Computed values

WNiAl2 in #225, zinc substituting for nickel (Zn_Ni), 1/8 substitution
functional: DFT (LDA)
density of states within about 0.4 eV of the Fermi energy: 0.768 states/eV per atom

2H-NbS2 in P63/mmc, Pd substituting for Nb, 1 in 8
functional: r2SCAN+D3(BJ)
energy of substitution: 3.17 eV

WMn2Si in #225, (110) surface plane, 10.1 Å thick film
functional: DFT (PBEsol)
E_surf: 3.02 J/m^2

As2Sb2Te3 in #12
functional: r2SCAN+rVV10
calculated energy gap: 0.00 eV

Nb2MnPd in P4/mmm
functional: DFT (LDA)
density of states within about 0.2 eV of the Fermi energy: 0.797 states/eV per atom
mean Fermi velocity ⟨vF⟩: 3.144 10⁵ m/s

LaScNi2Sn2 in #12
functional: DFT (r2SCAN)
lattice parameter a: 7.697 Å
b-axis lattice constant: 4.444 Å
c-axis lattice parameter: 7.346 Å

YNi4GaAl2 in #166, neutral antisite gallium on the nickel sublattice (Ga_Ni) (13-fold site), 32-atom simulation cell
functional: DFT (r2SCAN)
mean radial shift ⟨Δr⟩ of the defect's first neighbours (negative if inward): 0.044 Å
maximum host-atom displacement: 0.151 Å

Hf3Pd2Al7 in #12, neutral hafnium vacancy (V_Hf) (20-fold site), 36-atom simulation cell
functional: DFT (r2SCAN)
mean radial shift ⟨Δr⟩ of the defect's first neighbours (negative if inward): 0.013 Å
maximum host-atom displacement: 0.043 Å

chalcopyrite CuInSe2, yttrium substituting for indium (Y_In), 1/8 substitution
functional: DFT (LDA)
calculated electronic gap between occupied and empty levels: 0.000 eV

Au4Cu4In in I4/m, (100) surface, 4.0 Å film
functional: hybrid DFT (HSE06)
calculated energy gap: 0.00 eV

cubic perovskite BaMoO3, sodium substituting for barium (Na_Ba), 25% Na substitution
functional: rev-vdW-DF2
density of states within about 0.4 eV of the Fermi energy: 0.346 states/eV per atom

Ga4GeSb2Te in #121, aluminum substituting for gallium (Al_Ga), 1/16 substitution
functional: r2SCAN+SOC
remark: doubtful: it includes the strain energy of another functional's geometry
energy of substitution: -0.05 eV

BaSnNb2O8 in #12, (100) surface plane, 9.0 Å thick film
functional: HSE03
EA: 4.20 eV

BaTl2Cr2O8 in #166, neutral oxygen vacancy (V_O) (2-fold site), 26-atom simulation cell
functional: DD-r2SCANH
remark: doubtful
calculated maximum gap around the Fermi energy: 3.366 eV

K3WO3F3 in #146, neutral oxygen vacancy (V_O), 30-atom simulation cell
functional: DFT (r2SCAN)
mean radial shift ⟨Δr⟩ of the defect's first neighbours (negative if inward): 0.163 Å

Ca2Pd3AuSi4 in #115
functional: DFT (LDA)
density of states within about 0.4 eV of the Fermi energy: 0.476 states/eV per atom